Task: estimate the r²SCAN+U result for MnO(SeO$_4$) in C2/c.
Answer: Mn 3d electron count per atom (filled states) 4.8, Mn 3d-band center vs. VBM (occupied states) -4.14 eV, Se 4p electron count per atom (filled states) 1.4, Se 4p-band center vs. VBM (occupied states) -7.00 eV, O 2p electron count per atom (filled states) 4.8 and O 2p-band center vs. VBM (occupied states) -3.56 eV

Q: What does r2SCAN give for Ba$_3$NbO$_6$ in P1?
A: The Ba 5p electron count per atom (filled states) is 5.9, the Ba 5p-band center vs. VBM (occupied states) is -10.66 eV, the Nb 4d electron count per atom (filled states) is 2.6, the Nb 4d-band center vs. VBM (occupied states) is -2.98 eV, the O 2p electron count per atom (filled states) is 5.1 and the O 2p-band center vs. VBM (occupied states) is -1.58 eV.

Q: What does r2SCAN give for Y2Co2NiB6 in Cmmm?
A: The B 2p electron count per atom (filled states) is 2.6 and the B 2p-band center vs. E$_F$ (occupied states) is -3.99 eV.

Task: estimate the r2SCAN result for CuCdCr4Se8 in F-43m.
Answer: Se 4p electron count per atom (filled states) 4.7 and Se 4p-band center vs. E$_F$ (occupied states) -2.87 eV

Q: What does r2SCAN give for CsCN$_3$O$_6$ in P2$_1$/c?
A: The Cs 5p electron count per atom (filled states) is 6.0, the Cs 5p-band center vs. VBM (occupied states) is -5.77 eV, the C 2p electron count per atom (filled states) is 1.9, the C 2p-band center vs. VBM (occupied states) is -2.59 eV, the N 2p electron count per atom (filled states) is 1.8 and the N 2p-band center vs. VBM (occupied states) is -7.55 eV.

Q: What does r2SCAN give for Sc$_3$Ag$_4$ in I4/mmm?
A: The Sc 3d electron count per atom (filled states) is 1.9, the Sc 3d-band center vs. E$_F$ (occupied states) is -1.49 eV, the Ag 4d electron count per atom (filled states) is 9.8 and the Ag 4d-band center vs. E$_F$ (occupied states) is -5.22 eV.

Task: estimate the r2SCAN result for Rh2TaIn in P4/mmm.
Answer: In 5p electron count per atom (filled states) 2.2 and In 5p-band center vs. E$_F$ (occupied states) -4.10 eV

Task: estimate the r2SCAN result for V$_8$Al$_7$ in P4$_2$/mnm.
Answer: V 3d electron count per atom (filled states) 4.0, V 3d-band center vs. E$_F$ (occupied states) -1.50 eV, Al 3p electron count per atom (filled states) 2.4 and Al 3p-band center vs. E$_F$ (occupied states) -3.39 eV

Task: estimate the r2SCAN result for Ga(SO$_4$)F in P$\bar{1}$.
Answer: O 2p electron count per atom (filled states) 4.8, O 2p-band center vs. VBM (occupied states) -2.86 eV, F 2p electron count per atom (filled states) 5.5 and F 2p-band center vs. VBM (occupied states) -3.21 eV

Task: estimate the r²SCAN+rVV10 result for TlPdH2Cl8 in P-1.
Answer: Tl 6s electron count per atom (filled states) 1.1, Tl 6s-band center vs. VBM (occupied states) -6.72 eV, Tl 6p electron count per atom (filled states) 1.3, Pd 4d electron count per atom (filled states) 8.4, Pd 4d-band center vs. VBM (occupied states) -3.24 eV and H 1s electron count per atom (filled states) 0.5

Q: What does r2SCAN give for V2RuGa in Immm?
A: The Ga 4p electron count per atom (filled states) is 2.5 and the Ga 4p-band center vs. E$_F$ (occupied states) is -3.45 eV.

Q: What does r²SCAN+rVV10 give for Y$_5$SiBi$_4$ in I4/m?
A: The Y 4d electron count per atom (filled states) is 1.9, the Si 3p electron count per atom (filled states) is 3.3, the Si 3p-band center vs. E$_F$ (occupied states) is -1.02 eV, the Bi 6s electron count per atom (filled states) is 1.6, the Bi 6s-band center vs. E$_F$ (occupied states) is -10.35 eV and the Bi 6p electron count per atom (filled states) is 3.8.

Task: estimate the r2SCAN result for Ba$_5$Zn$_4$ in C2/m.
Answer: Ba 5p electron count per atom (filled states) 6.0, Ba 5p-band center vs. E$_F$ (occupied states) -14.32 eV, Zn 3d electron count per atom (filled states) 10 and Zn 3d-band center vs. E$_F$ (occupied states) -7.06 eV

Q: What does r²SCAN+rVV10 give for CeAu2Cl6 in C2/c, monoclinic?
A: The Ce 5d electron count per atom (filled states) is 1.9, the Ce 4f electron count per atom (filled states) is 1.0, the Ce 4f-band center vs. E$_F$ (occupied states) is -1.93 eV, the Au 5d electron count per atom (filled states) is 9.6, the Au 5d-band center vs. E$_F$ (occupied states) is -2.43 eV and the Cl 3p electron count per atom (filled states) is 5.3.

Q: What does r2SCAN give for Ba2Ca3Pt4 in P21/c?
A: The Ba 5p electron count per atom (filled states) is 6.0, the Ba 5p-band center vs. E$_F$ (occupied states) is -13.66 eV, the Pt 5d electron count per atom (filled states) is 9.5 and the Pt 5d-band center vs. E$_F$ (occupied states) is -2.71 eV.

Task: estimate the r2SCAN result for KPO$_2$NH in R$\bar{3}$.
Answer: N 2p electron count per atom (filled states) 4.4, N 2p-band center vs. VBM (occupied states) -3.92 eV, H 1s electron count per atom (filled states) 0.4 and H 1s-band center vs. VBM (occupied states) -6.54 eV